## NbAu₂Ag [Cm], neutral native gold interstitial (Auᵢ), 36-site supercell
HSE12 results
density of states within about 0.4 eV of the Fermi energy: 0.362 states/eV per atom

## HfTaV₂Ge₂ [P4mm]
r²SCAN+SOC results
density of states within about 0.4 eV of the Fermi energy: 0.419 states/eV per atom

## IrGe₂ [Fm3̄m], neutral germanium-site vacancy (V_Ge), 24-site supercell
LAK results
density of states within about 0.4 eV of the Fermi energy: 0.460 states/eV per atom

## Nb₄InTe₄Se₄ [F4̄3m]
r²SCAN+D3(BJ)-ATM results
density of states within about 0.4 eV of the Fermi energy: 0.623 states/eV per atom

## TaS2 [R-3m], Sc substituting for Ta, 25% Sc
vdW-DF3-opt1 results
density of states within about 0.4 eV of the Fermi energy: 0.313 states/eV per atom

## Ga4Al4N7As [Cm], Si substituting for Al (site 1 of 4), 1 in 8
DFT-LDA results
density of states within about 0.4 eV of the Fermi energy: 0.109 states/eV per atom

## Hf3Fe2In [P4/mmm], neutral Hf interstitial, 24-atom cell
MS-B86bl results
density of states within about 0.4 eV of the Fermi energy: 0.594 states/eV per atom

## hexagonal yttrium disilicide
AM05 results
density of states within about 0.4 eV of the Fermi energy: 0.530 states/eV per atom

## Ni₃Sb₂As₂ [P2₁/c]
HISS results
density of states within about 0.4 eV of the Fermi energy: 0.342 states/eV per atom

## Ag₂CuAl₂ [Imm2]
BEEF-vdW results
density of states within about 0.4 eV of the Fermi energy: 0.305 states/eV per atom

## FeZnSn₂O₆ [R3]
BEEF-vdW results
density of states within about 0.4 eV of the Fermi energy: 0.309 states/eV per atom
spin polarisation near the Fermi level: -95.42 %
largest atomic spin magnetic moment: 3.634 Bohr magnetons

## Hf2TaNb3N6 [P3m1], Pb substituting for Hf (site 1 of 2), 1 in 8
BEEF-vdW results
remark: doubtful: the average over energy may be far from the value at the Fermi level itself, and can even change the other way
density of states within about 0.4 eV of the Fermi energy: 0.296 states/eV per atom

## Cu₃Ni₃Sb₂ [Fmmm]
DFT-LDA results
density of states within about 0.4 eV of the Fermi energy: 0.617 states/eV per atom

## TaW₂MoS₈ [Cm], phosphorus at the sulfur position (P_S) (site 1 of 8), sublattice concentration 1/32
HSE06+D3(BJ) results
density of states within about 0.4 eV of the Fermi energy: 0.230 states/eV per atom

## NbRhPtPd [I4̄m2], neutral rhodium-site vacancy (V_Rh), 32-site supercell
AM05 results
density of states within about 0.4 eV of the Fermi energy: 0.700 states/eV per atom

## Co₅Ni₂Ga [Amm2], silicon at the gallium position (Si_Ga), sublattice concentration 1/4
DFT (PBEsol) results
density of states within about 0.4 eV of the Fermi energy: 1.036 states/eV per atom
spin polarisation near the Fermi level: -51.97 %
total magnetic moment per cell: 32.92 Bohr magnetons
largest atomic spin magnetic moment: 1.696 Bohr magnetons

## HfMoN₂ [P312], tungsten at the molybdenum position (W_Mo) (site 1 of 3), sublattice concentration 1/9
optB88-vdW results
density of states within about 0.4 eV of the Fermi energy: 0.334 states/eV per atom

## AuAl [Pnma]
HSE06 hybrid DFT results
density of states within about 0.4 eV of the Fermi energy: 0.202 states/eV per atom

## WVO4 [I41md], N substituting for O (next to 2 V and 1 W), 12.5% N
r²SCAN+D3(BJ)-ATM results
density of states within about 0.4 eV of the Fermi energy: 0.320 states/eV per atom

## Rh4Cu5 [I4/mmm], neutral N interstitial, 27-atom cell
HSE06 hybrid DFT results
density of states within about 0.4 eV of the Fermi energy: 0.584 states/eV per atom

## AgGa₆Sn [P4/mmm], neutral tin-site vacancy (V_Sn), 32-site supercell
vdW-DF2 results
density of states within about 0.4 eV of the Fermi energy: 0.399 states/eV per atom

## In₃Se₄ [Fd3̄m]
rMS-RPBEl results
density of states within about 0.4 eV of the Fermi energy: 0.328 states/eV per atom

## Ti₂W₇ [P3̄m1], tantalum at the tungsten position (Ta_W) (next to 4 Ti and 10 W), sublattice concentration 1/28
r²SCAN+SOC results
density of states within about 0.4 eV of the Fermi energy: 0.719 states/eV per atom

## Ca₃Pd₂Au₇ [C2/m]
HSE06 hybrid DFT results
density of states within about 0.4 eV of the Fermi energy: 0.296 states/eV per atom

## Ba2MgPtO6 [Fm-3m], neutral O vacancy, 30-atom cell
r2SCAN meta-GGA results
density of states within about 0.4 eV of the Fermi energy: 0.591 states/eV per atom

## Zr₆CoSn₂ [P6̄2m]
r2SCAN meta-GGA results
density of states within about 0.4 eV of the Fermi energy: 0.972 states/eV per atom

## Y₂Pt₅Si₂ [P4/mmm], neutral silicon-site vacancy (V_Si), 36-site supercell
r2SCAN meta-GGA results
density of states within about 0.4 eV of the Fermi energy: 0.363 states/eV per atom

## Hf₃Ru₂Ir [P4/mmm]
r2SCAN meta-GGA results
density of states within about 0.4 eV of the Fermi energy: 0.515 states/eV per atom

## ScZn₂Ge [P4/mmm], indium at the germanium position (In_Ge), sublattice concentration 1/8
HSE06 hybrid DFT results
density of states within about 0.4 eV of the Fermi energy: 0.251 states/eV per atom

## Ca₃Pt₃Cu [Cmcm], neutral calcium-site vacancy (V_Ca) (14-fold site), 42-site supercell
r2SCAN meta-GGA results
density of states within about 0.4 eV of the Fermi energy: 0.401 states/eV per atom

## SrCu2Si2 [I4/mmm], Li substituting for Cu, 1 in 10
r²SCAN+D3(BJ)-ATM+SOC results
density of states within about 0.4 eV of the Fermi energy: 0.317 states/eV per atom

## Mg₄La₂IrCu [Amm2], neutral magnesium-site vacancy (V_Mg) (next to 1 Cu, 2 Ir, 5 La and 4 Mg), 24-site supercell
r²SCAN+SOC results
density of states within about 0.4 eV of the Fermi energy: 0.618 states/eV per atom